DFT results

r2SCAN meta-GGA gives Ti3Cu2Al (Pmmn) (+0.8% uniaxial strain along [010]) a maximum first-shell bond length around titanium of 3.045 Å.

DFT (PBEsol) predicts that orthorhombic NbTi3O8 (Immm) ((001) biaxial strain, ε = -1%) has a maximum first-shell bond length around titanium of 1.993 Å and an ε_⊥ (normal to the (001) plane) of 0.426 %.

DFT (PBEsol) predicts that TiVO4 (Cmmm) has a maximum first-shell bond length around titanium of 1.994 Å.

DFT (PBE) gives orthorhombic HfTiSi2 (Pmn21) ((001) biaxial strain, ε = -0.75%) a maximum first-shell bond length around titanium of 2.774 Å and an ε_⊥ (normal to the (001) plane) of 0.402 %.

DFT (PBEsol) gives orthorhombic TiSiO4 (Cmmm) ((010) biaxial strain, ε = -1.5%) a maximum first-shell bond length around titanium of 1.995 Å and an ε_⊥ (normal to the (010) plane) of 0.304 %.

DFT (PBEsol) predicts that SrPbTi2O6 (I4mm) (-0.75% uniaxial strain along [001]) (remark: doubtful) has a maximum first-shell bond length around titanium of 2.135 Å.

DFT (PBEsol) gives orthorhombic HfTiGe2 (Amm2) ((001) biaxial strain, ε = +3%) a maximum first-shell bond length around titanium of 3.012 Å and an ε_⊥ (normal to the (001) plane) of -4.076 %.

r2SCAN meta-GGA gives orthorhombic WTiSi2 (Pmm2) ((001) biaxial strain, ε = -1%) a maximum first-shell bond length around titanium of 3.036 Å and an ε_⊥ (normal to the (001) plane) of 1.049 %.

DFT (PBE) gives orthorhombic HfZr2TiN4 (Pmm2) (-1.5% uniaxial deformation along [100]) a maximum first-shell bond length around titanium of 2.263 Å and a mean lateral strain ε_lat of 0.415 %.

DFT (PBE) predicts that orthorhombic Ti2SiGe (Pmmm) has a maximum first-shell bond length around titanium of 2.921 Å.

DFT (PBEsol) predicts that TiSi3O8 (Cmmm) (-0.8% biaxial strain in the (100) plane) has a maximum first-shell bond length around titanium of 1.929 Å and an ε_⊥ (normal to the (100) plane) of 0.364 %.

DFT (PBEsol) gives orthorhombic Ti10Ge5Si (Amm2) ((100) biaxial strain, ε = +2%) a maximum first-shell bond length around titanium of 3.354 Å and an ε_⊥ (normal to the (100) plane) of -0.722 %.

r2SCAN meta-GGA gives monoclinic TiWO5 (Pm) ((001) biaxial strain, ε = -1%) a maximum first-shell bond length around titanium of 2.176 Å and an ε_⊥ (normal to the (001) plane) of 0.780 %.

DFT (PBE) predicts that orthorhombic ZrTi2VC4 (Pmmm) ((001) biaxial strain, ε = -3.6%) has a maximum first-shell bond length around titanium of 2.224 Å and an ε_⊥ (normal to the (001) plane) of 2.116 %.

r2SCAN meta-GGA predicts that monoclinic TiNbCN (Cm) ((001) biaxial strain, ε = +1.5%) has a maximum first-shell bond length around titanium of 2.241 Å and an ε_⊥ (normal to the (001) plane) of -0.946 %.

DFT (PBE) gives orthorhombic TiMoSi2 (Pmc21) ((100) biaxial strain, ε = +0.75%) a maximum first-shell bond length around titanium of 2.663 Å and an ε_⊥ (normal to the (100) plane) of -0.899 %.

DFT (PBE) gives orthorhombic ZrTiO4 (Pmn21) ((001) biaxial strain, ε = -1%) a maximum first-shell bond length around titanium of 2.037 Å and an ε_⊥ (normal to the (001) plane) of 1.215 %.

DFT (PBE) predicts that orthorhombic ZrTiSi2 (Pmn21) has a maximum first-shell bond length around titanium of 2.784 Å.

DFT (PBE) predicts that monoclinic WTiO4 (P21/c) (+1% uniaxial deformation along [100]) has a maximum first-shell bond length around titanium of 2.048 Å and a mean lateral strain ε_lat of -0.294 %.

DFT (PBEsol) gives orthorhombic Sr2HfTiO6 (Pmm2) ((001) biaxial strain, ε = +2.4%) a maximum first-shell bond length around titanium of 2.152 Å and an ε_⊥ (normal to the (001) plane) of -1.483 %.

r2SCAN meta-GGA gives monoclinic ThTi2O6 (C2/c) (+1% uniaxial deformation along [010]) a maximum first-shell bond length around titanium of 2.029 Å and a mean lateral strain ε_lat of -0.332 %.

DFT (PBE) gives orthorhombic TiTaO4 (Cmmm) (-3% uniaxial deformation along [010]) a maximum first-shell bond length around titanium of 2.028 Å and a mean lateral strain ε_lat of 0.619 %.

DFT (PBEsol) predicts that orthorhombic Pb2TiSnO6 (Pmm2) ((100) biaxial strain, ε = +1%) has a maximum first-shell bond length around titanium of 2.015 Å and an ε_⊥ (normal to the (100) plane) of -0.719 %.

DFT (PBEsol) predicts that orthorhombic La2ZrTiO7 (Cmc21) (+1% uniaxial deformation along [100]) has a maximum first-shell bond length around titanium of 2.075 Å and a mean lateral strain ε_lat of -0.246 %.

PBE+D3(BJ) predicts that Ti2Cl3I3 (Amm2) has a maximum first-shell bond length around titanium of 3.047 Å.

r2SCAN meta-GGA predicts that orthorhombic Ti2MoN3 (Immm) has a maximum first-shell bond length around titanium of 2.140 Å.

DFT-LDA gives orthorhombic TiTa2NbC4 (Cmmm) a maximum first-shell bond length around titanium of 2.173 Å.

DFT (PBEsol) gives orthorhombic HfTi3O8 (C222) ((010) biaxial strain, ε = +1.5%) a maximum first-shell bond length around titanium of 2.029 Å and an ε_⊥ (normal to the (010) plane) of -2.092 %.

DFT (PBEsol) gives orthorhombic Zr2Ti2NbN5 (Immm) (under 16 GPa) a maximum first-shell bond length around titanium of 2.168 Å and a dilatation ΔV/V of -4.893 %.

DFT (PBEsol) gives orthorhombic TiMoSi4 (F222) (+2% uniaxial deformation along [100]) a maximum first-shell bond length around titanium of 3.174 Å and a mean lateral strain ε_lat of -0.312 %.

DFT (PBEsol) predicts that orthorhombic Pb2HfTiO6 (Pmm2) has a maximum first-shell bond length around titanium of 2.034 Å.

DFT (PBEsol) gives TiSi2O6 (C2) (+1% biaxial strain in the (100) plane) a maximum first-shell bond length around titanium of 1.806 Å and an ε_⊥ (normal to the (100) plane) of -0.273 %.